DFT results

We ran DFT-HSE06 on rhombohedral Ti3Mo3AgAl [R3] and found that its average DOS within approximately ±0.2 eV of the Fermi level is 0.829 states/eV per atom.

When BaCdIn3 [I4mm] is calculated with DFT-PBEsol, the average DOS within approximately ±0.2 eV of the Fermi level is 0.384 states/eV per atom, the polycrystalline shear modulus in the Voigt-Reuss-Hill approximation is 18.78 GPa, the Hill-averaged Young's modulus is 49.00 GPa, the C11 is 58.42 GPa, the C12 is 23.83 GPa and the C13 is 38.27 GPa.

We ran DFT-PBEsol on TaPt3 [P4/mmm] and found that its average DOS within approximately ±0.2 eV of the Fermi level is 0.771 states/eV per atom, its mean magnitude of the group velocity on the Fermi surface is 5.478 10⁵ m/s, its polycrystalline shear modulus in the Voigt-Reuss-Hill approximation is 100.8 GPa, its Hill-averaged Young's modulus is 268.9 GPa, its C11 is 435.7 GPa and its C12 is 154.5 GPa.

We ran DFT (LDA) on half-Heusler MgCuSb [F-43m] and found that its average DOS within approximately ±0.2 eV of the Fermi level is 0.140 states/eV per atom.

When cubic PtCu3 [Pm-3m] (uniaxial [110] strain of +3%, laterally clamped) is calculated with DFT-HSE06, the average DOS within approximately ±0.2 eV of the Fermi level is 0.278 states/eV per atom, the mean magnitude of the group velocity on the Fermi surface is 8.585 10⁵ m/s, the strain energy per atom is 8.125 meV/atom and the uniaxial tensile stress (negative in compression) is 6.429 GPa.

When AlPt2In [Pmm2] is calculated with HISS, the average DOS within approximately ±0.2 eV of the Fermi level is 0.254 states/eV per atom and the mean magnitude of the group velocity on the Fermi surface is 9.816 10⁵ m/s.

When tetragonal MgScSn2 [P4/mmm] is calculated with DFT-PBEsol, the average DOS within approximately ±0.2 eV of the Fermi level is 0.535 states/eV per atom, the polycrystalline shear modulus in the Voigt-Reuss-Hill approximation is 19.08 GPa, the Hill-averaged Young's modulus is 52.07 GPa, the C11 is 77.10 GPa, the C12 is 62.81 GPa and the C13 is 47.21 GPa.

We ran WC on tetragonal HfZrCuZn [P4mm] (lattice parameters set to HfZrPdZn values) and found that its average DOS within approximately ±0.2 eV of the Fermi level is 1.167 states/eV per atom and its mean magnitude of the group velocity on the Fermi surface is 2.017 10⁵ m/s.

When CaScRh2 [P4/mmm] is calculated with DFT-HSE06 (remark: doubtful), the average DOS within approximately ±0.2 eV of the Fermi level is 0.316 states/eV per atom and the mean magnitude of the group velocity on the Fermi surface is 7.033 10⁵ m/s.

When orthorhombic ordered TiTa0.5Nb1.5 [Cmmm] (lattice parameters set to Ti2TaMo3 values) is calculated with DFT-HSE06, the average DOS within approximately ±0.2 eV of the Fermi level is 1.146 states/eV per atom.

We ran vdW-DF3-opt1 on cubic Pd3Cd [Pm-3m] and found that its average DOS within approximately ±0.2 eV of the Fermi level is 0.959 states/eV per atom.

We ran DFT-r2SCAN on orthorhombic CaLaNi [Cmcm] and found that its average DOS within approximately ±0.2 eV of the Fermi level is 0.830 states/eV per atom.

When monoclinic VNi [P21/m] (under uniaxial strain of +1.6% in the [010] direction) is calculated with DFT-HSE06, the average DOS within approximately ±0.2 eV of the Fermi level is 0.809 states/eV per atom, the mean magnitude of the group velocity on the Fermi surface is 3.605 10⁵ m/s, the strain energy per atom is 3.074 meV/atom and the uniaxial tensile stress (negative in compression) is 4.970 GPa.

When tetragonal Zn2LaSi2 [P4/mmm] (lattice parameters set to Mg2LaSi2 values) is calculated with SCAN+rVV10, the average DOS within approximately ±0.2 eV of the Fermi level is 0.281 states/eV per atom.

We ran DFT-HSE06 on rhombohedral ZnAlBiS [R3m] and found that its average DOS within approximately ±0.2 eV of the Fermi level is 0.026 states/eV per atom.

When rhombohedral SrCu2Ge [R-3m] is calculated with DFT-PBEsol, the average DOS within approximately ±0.2 eV of the Fermi level is 0.321 states/eV per atom, the mean magnitude of the group velocity on the Fermi surface is 7.117 10⁵ m/s, the polycrystalline shear modulus in the Voigt-Reuss-Hill approximation is 32.44 GPa, the Hill-averaged Young's modulus is 83.09 GPa, the C11 is 160.0 GPa and the C12 is 54.30 GPa.